Computed values

adsorbate-free NiAl(110), etch step CH3Cl(g) → CH3 (on 1 Al) + Cl (on 1 Al and 2 Ni) (CH3Cl breaking its C-Cl bond), simulation cell with a 0.92 nm² cross-section parallel to the surface by transition-state theory on r2SCAN+rVV10 (remark: not checked against measurements) → log10 of the rate of crossing the barrier in s⁻¹ (from the gas at 1 Torr, per free site, 25 °C) -3.8, log10 of the rate of crossing the barrier in s⁻¹ (from the gas at 1 Torr, per free site, 250 °C) -0.7, log10 of the rate of crossing the barrier in s⁻¹ (from the gas at 1 Torr, per free site, 600 °C) 1.2, log10 of the rate constant of crossing the barrier in s⁻¹ (from the adsorbed state, 25 °C) 0.9, log10 of the rate constant of crossing the barrier in s⁻¹ (from the adsorbed state, 250 °C) 6.1, log10 of the rate constant of crossing the barrier in s⁻¹ (from the adsorbed state, 600 °C) 9.0